DFT results

HSE06 with 10% exact exchange predicts that cubic Rh6Ba5O18 in #204 (share: 10) has a band gap calculated using HSE06 with 10% Hartree–Fock exchange of 0.00 eV.